Computed values

We ran LAK on r2SCAN geometries on an In atom (neighbours O at 2.15, 2.16, 2.22 and 2.23 Å; nearest metal Zn at 2.93 Å; 1.97 Å from the defect) with the most spin in its sphere at an O vacancy (charge +1; the missing O was bonded to 3 In; nearest metals In at 2.0 Å, In at 2.0 Å, In at 2.2 Å, Zn at 3.2 Å and Zn at 3.2 Å) in amorphous In-Zn oxide (In:Zn = 1:5) (remark: a learned potential made the glass; it may ionize in a larger cell; this form is never the stable one in HSE06) and found that its atomic s spin population ρs in the PAW sphere is 0.081 electrons, its p-electron spin moment of the atom within its PAW sphere is 0.061 electrons and its atomic d spin population ρd within the PAW radius is 0.003 electrons.
We ran optB88-vdW//r2SCAN+rVV10 on the reaction Ru(PhEt)(Et-chd) → Ru(PhEt)* + Et-chd* (Ru(PhEt)(Et-chd) = (1-ethyl-1,4-cyclohexadiene)(ethylbenzene)ruthenium) at a full inhibitor layer of trimethoxy(propyl)silane (bound by Si(nPr)(OMe)3 → SiC5H13O2* + CH3O*; 1.7 per nm²), less one molecule per cell, on bare TiN(100) (1.78 nm² cell) (remark: not checked against measurements; from a constrained structure, not a true saddle; the top may be a constrained point on the way into the layer) and found that its apparent barrier (transition state vs. separated reactants) is -0.16 eV and its change in transition-state energy due to the inhibitor (inhibited − uninhibited, most favorable site on each) is -0.14 eV.
We ran ωB97X-D3(BJ) on gaseous ScMe2⁺ (singlet, cation of: dimethylscandium) and found that its charge on the Sc atom from Hirshfeld population analysis (HPA) is 1.17 e and its Hirshfeld fragment charge per coordinated methyl group is -0.09 e.
When an O atom (bonded to 2 In and 1 Ga; 3.16 Å from the defect) at an O vacancy holding two H (charge +2; as one H on metal and a hydroxyl; the missing O was bonded to 3 In; nearest metals In at 1.8 Å, In at 2.2 Å, In at 2.3 Å, In at 3.7 Å and In at 3.7 Å) in amorphous ternary oxide containing indium and gallium in a mole ratio of 3 to 1 is calculated with DFT (r2SCAN) (remark: such values missed their lab check; a learned potential made the glass), the nuclear quadrupole coupling constant C_Q of ¹⁷O is 4.92 MHz and the EFG asymmetry parameter η is 0.26.
When CN adsorbed on Co/Si-terminated CoSi(100) is calculated with rev-vdW-DF2, the adsorbate net charge from Bader charge analysis is -0.96 e, the ΔΦ_ads at an area of 1.17 nm² per adsorbate is 0.36 eV and the highest harmonic vibrational frequency of the adsorbate is 1763 cm^-1.
We ran HSE06//r2SCAN+rVV10 on the removal of one surface atom as PF3(g) on F/InP(110) with 16.3 F atoms nm⁻² adsorbed on the originally clean surface (1.47 nm² supercell) (remark: not checked against measurements; a rebuilt layer, which a real surface needn't reach; an upper bound) and found that its removal energy at the easiest site found, with any ligands taken from the surface is 0.05 eV.
We ran ωB97M-V//r2SCAN+rVV10 on the ligand transfer F* + AlCl(CH3)2 → Cl* + AlF(CH3)2, which hands Cl to a top Al atom (originally bonded to 5 F) on amorphous AlF3 (1.39 nm² cell) (remark: r2SCAN+rVV10 missed its lab check on barriers; a higher saddle may lie on the way; a lower path may exist; one site of one small amorphous model; the barrier may be largely the molecule's release from another site) and found that its activation barrier relative to the adsorbed state is 0.94 eV, its energy of the transition state relative to the isolated reactants is -1.13 eV, its backward barrier from the adsorbed product state is 0.09 eV and its max_(i<j) (Ej − Ei) along the reaction path, including desorption is 2.14 eV.
We ran DFT (r2SCAN) on a H_i center in ordered Hf0.5Zr0.5O2 (P21, #4) (ordered phase of the alloy) (remark: this charge state isn't settled) and found that its Bader charge on H for defect charge state q = -3 is -0.57 e.
When the reaction CHCHCHCHC* → CHCHCHC* + CH* on Rh(111) is calculated with harmonic transition-state theory on rev-vdW-DF2 (remark: this method missed its lab check on barriers), the log10(kf/s⁻¹) at 200 °C is 1.6, the log10(kf/s⁻¹) at 300 °C is 3.7, the log10(kf/s⁻¹) at 400 °C is 5.1 and the base-10 logarithm of the per-site reverse rate constant in s⁻¹ at 300 °C and unit coverages is 3.1.
When the reaction cyclo[CCHCHCHCH]* → CHCHCHCHC* on Si-terminated TiSi(210) (axes b < c < a) is calculated with rev-vdW-DF2 (remark: a much lower path may exist), the TS bond distance of the cleaving C–C bond is 2.02 Å, the imaginary frequency of the transition state (magnitude, rigid slab) is 393 cm^-1, the net charge on the adsorbate at the saddle point (Bader partitioning) is -1.84 e and the ZPE correction to Ea,fwd is -0.12 eV.
We ran HSE06 on r2SCAN geometries on an O atom (bonded to 3 In and 1 Zn at 1.92 to 2.25 Å) in In-Ga-Zn oxide (amorphous, 3:1:2 metal atomic ratio) (sample 6, generated by quenching, no defect introduced) (remark: such values missed their lab check; a learned potential made the glass) and found that its nuclear quadrupole coupling constant C_Q of ¹⁷O is -2.03 MHz.
We ran HSE06 on r2SCAN+rVV10 geometries on ytterbium-doped zinc blende AlN, 33.3 at.% on the cation sublattice (unstressed, disorder represented by a single Al32Yb16N48 quasirandom cell) (remark: not checked against measurements) and found that its E − Ewz is 104.2 meV per formula unit.
When gaseous Mo(OH)2 (name: dihydroxomolybdenum) is calculated with binary-encounter-Bethe (BEB) theory on Hartree-Fock orbitals with an ωB97M-V threshold (remark: not checked against measurements; Hartree-Fock's electronic state may differ from DFT's), the total ionisation cross section σ_ion for 8 eV electrons is 0.0212 Å², the total ionisation cross section σ_ion for 10 eV electrons is 0.274 Å², the total ionisation cross section σ_ion for 12 eV electrons is 0.648 Å², the total ionisation cross section σ_ion for 15 eV electrons is 1.53 Å², the total ionisation cross section σ_ion for 20 eV electrons is 3.29 Å² and the total ionisation cross section σ_ion for 30 eV electrons is 5.76 Å².
We ran PBEsol + defect scattering theory on a Ti_Al center in Ru2Al3 (I4/mmm, #139) (Al 2a site) (remark: not checked against measurements) and found that its direction-averaged residual resistivity per atomic percent in the dilute limit is 23.9 μΩ cm per at.%.
We ran RPBE//rev-vdW-DF2 on the reaction Ti(CH3CH(CH3)O)4(g) + 27/11 Al(CH3)3(g) → TiAl(s) + 16/11 Al(CH3CH(CH3)O)(CH3)2(g) + 28/11 CH3CHCH2(g) + 7/11 CH3CCH(g) + 28/11 CO(g) + 147/22 H2(g) (remark: this method missed its lab check, putting depositions too far uphill) and found that its electronic energy of reaction is 9.87 eV, its ΔG_rxn (200 °C, each gas at 1 bar) is 1.82 eV, its ΔG_rxn (300 °C, each gas at 1 bar) is 0.46 eV and its ΔG_rxn (400 °C, each gas at 1 bar) is -0.91 eV.
When t-phase ZrO2 (P42/nmc) with 6.25% Sr (cation-site basis) and 3.12% compensating O vacancies (O-site basis) (unstressed, disorder represented by a single Zr30Sr2O62 quasirandom cell) is calculated with r2SCAN+rVV10, the cell volume normalised by the number of cation sites is 33.92 Å3.
When the reaction Ru(CH3C(CH)C(CH2)CH3)(CO)3* → Ru(CO)3* + CH3C(CH)C(CH2)CH3* on Ru/Si-terminated CsCl-type RuSi(110) is calculated with harmonic transition-state theory on optB88-vdW//rev-vdW-DF2 (remark: the same calculation in rev-vdW-DF2 missed its lab check on barriers; the barrier may be too low, as DFT didn't follow the whole path), the log10(kf/s⁻¹) at 200 °C is 8.9, the log10(kf/s⁻¹) at 300 °C is 9.6, the log10(kf/s⁻¹) at 400 °C is 10.1 and the base-10 logarithm of the per-site reverse rate constant in s⁻¹ at 300 °C and unit coverages is 6.4.
When layered hexagonal Al0.75Sc0.25N doped with 4.17 cat% Gd, held flat (unstressed, disorder represented by a single Al34Sc12Gd2N48 quasirandom cell) is calculated with HSE06 on r2SCAN+rVV10 geometries (remark: not checked against measurements; 4f levels left out), the highest occupied level relative to that of the wurtzite phase, aligned at the anions is 1.28 eV and the ΔEc relative to wurtzite (anion-aligned) is -0.42 eV.
When a freestanding (110)-oriented rutile TiO2 (P42/mnm) film 4 cation layers thick (2×1 supercell, 5 H2O adsorbed on each surface per 38 Å² cell) is calculated with r2SCAN+rVV10 (remark: not checked against measurements), the effective coordination number in cation layer 1 from the surface, averaged over both faces is 5.8 and the effective coordination number in cation layer 2 from the surface, averaged over both faces is 5.9.
We ran r2SCAN-D4/SMD//B3LYP-D4 on the aqueous cleavage of the Si-Si bond of Si(OH)-Si at a corner of a ten-atom cage cut from silicon and capped with H, as on a (111) face (a cluster model of silicon) by water (3 further explicit waters, in pure water, associative path) (remark: this method missed its lab check; the change with temperature is unreliable) and found that its log10(k_Eyring/s⁻¹) per bond at 80 °C in pure water is -2.9 and its log10(k_Eyring/s⁻¹) per bond at 160 °C in pure water is -1.6.
We ran r2SCAN+rVV10 on Si(OMe)4 adsorbed on bare Cu(111) (molecularly adsorbed at 1.14 per nm²) and found that its Q_Bader(adsorbate), net is -0.06 e and its Δφ upon adsorption is -1.00 eV.
We ran r2SCAN+rVV10 on P21/c ZrO2 with 6.25% of the cations replaced by Sc, charge-balanced by O vacancies at 1.56% site concentration (epitaxially strained to the (001) plane of the polar phase at -3% biaxial strain, in its own lowest-energy orientation, single Zr30Sc2O63 SQS) and found that its monoclinic cell angle is 97.6 °, its cell volume normalised by the number of cation sites is 33.60 Å3 and its average in-plane normal stress, (σ1 + σ2)/2, tension positive is -14.0 GPa.
When an isolated pair of neutral Ne and Cs atoms (lowest electronic state found, relative to the separate atoms) is calculated with scalar-relativistic LDA (remark: not checked against measurements; the basis may hold a barely bound electron too tightly), the pair potential V(r) at r = 0.35 Å is 2765.1 eV.
When the reaction CHOH* → CH* + OH* on Al/Ni-terminated NiAl(110) is calculated with harmonic transition-state theory on RPBE//rev-vdW-DF2, the log10(kf/s⁻¹) at 200 °C is 11.6, the log10(kf/s⁻¹) at 300 °C is 11.9, the log10(kf/s⁻¹) at 400 °C is 12.1 and the base-10 logarithm of the per-site reverse rate constant in s⁻¹ at 300 °C and unit coverages is 0.8.
We ran r2SCAN+rVV10 on one Cr atom on a perfect, vacancy-free 1H-WS2 ML sheet (freestanding) (adatom at its adsorption site, supercell with 81 sheet atoms) and found that its HOMO energy relative to the vacuum level on the atom's side is -4.24 eV and its energy of the lowest unoccupied state referenced to the atom-side vacuum level is -3.93 eV.
We ran DFT-LDA on layered hexagonal AlN doped with 8.33 cat% La, held flat (pinned to the wurtzite polymorph's (0001) surface mesh, biaxial in-plane strain of -1%, cation disorder from a single Al44La4N48 SQS) (remark: not checked against measurements) and found that its a lattice parameter is 3.130 Å and its lattice constant c is 4.794 Å.
When initially clean wurtzite-structure ZnO(10-10) after S-for-O substitution at 0.7 nm⁻² (1.34 nm² supercell) is calculated with HSE06//r2SCAN+rVV10, the slab VBM vs. vacuum is -6.63 eV and the conduction band edge position of the slab vs. vacuum is -4.28 eV.
When the etch step (*Si)(*SiF)SiF2 + HF(g) → (*Si)SiF3 + *SiHF (HF breaking the Si-Si chain bond; once the site has reacted with 1 F2) on Si(110), with one F on each top Si atom (1.25 nm² cell) is calculated with r2SCAN+rVV10, the transition-state shift in the cell's outward dipole moment, referenced to the surface before the step is 0.02 e Å, the Hirshfeld (stockholder) charge of the reacting fluorine atom in the activated complex is -0.10 e, the Hirshfeld (stockholder) charge of the reacting hydrogen atom in the activated complex is 0.07 e and the change in surface-normal dipole per cell with products adsorbed vs. the pre-reaction surface (outward positive) is 0.02 e Å.
When BMe3 adsorbed on bare RuAl(110) (molecularly adsorbed at 1.00 per nm²) is calculated with r2SCAN+rVV10, the adsorption-induced deformation energy of the surface is 0.16 eV, the deformation energy of the adsorbate is 1.26 eV, the E_int between the deformed adsorbate and surface is -2.65 eV and the Ec^nl contribution to E_ads is -0.48 eV.
When an O atom (bonded to 1 Ga and 3 Zn; 2.76 Å from the defect) at an O vacancy holding one H (charge -1; as H on metal; the missing O was bonded to 1 In, 1 Ga and 1 Zn; nearest metals Ga at 1.6 Å, In at 2.2 Å, Zn at 2.9 Å, In at 3.3 Å and In at 3.5 Å) in amorphous In-Ga-Zn oxide (In:Ga:Zn = 5:1:6) is calculated with LAK on r2SCAN geometries (remark: such values missed their lab check; a learned potential made the glass; it may ionize in a larger cell; metals trap two of the electrons, and in HSE06 such forms are almost never as stable as charge +1), the nuclear quadrupole coupling constant C_Q of ¹⁷O is 3.52 MHz.
When one HF molecule in amorphous Si4O5N2 (at one cell's bottleneck, in a ring of 8 Si, 3 N and 5 O atoms, centred 1.91 Å from the nearest atom of the undisturbed glass, closest contact H to O 1.80 Å) is calculated with transition-state theory on r2SCAN+rVV10 (remark: not checked against measurements; a learned potential made the glass; for the intact gas, which may also react with the glass; uncertain by an order of magnitude or more; a real film may be far more permeable), the log₁₀ gas permeability in mol·m/(m²·s·Pa), that cell, dilute limit, 200 °C is -21.8, the log₁₀ gas permeability in mol·m/(m²·s·Pa), that cell, dilute limit, 400 °C is -19.8 and the log₁₀ gas permeability in mol·m/(m²·s·Pa), that cell, dilute limit, 900 °C is -17.7.
We ran PBEsol on HSE06 geometries on the O_C-V_Si complex in 4H-silicon carbide (4H polytype, charge -1, spin 1/2, on the hexagonal site of C and the quasi-cubic site of Si, about C1 symmetry, nucleus: C with 4 Si at 1.88 to 1.90 Å, 2.92 Å from the atom with the most spin) and found that its isotropic ¹³C hyperfine coupling constant is 16.7 MHz, its axial component b of the carbon-13 hyperfine tensor (A∥ = a + 2b) is 3.89 MHz and its integrated spin magnetization in the atom's Voronoi volume is 0.038 electrons.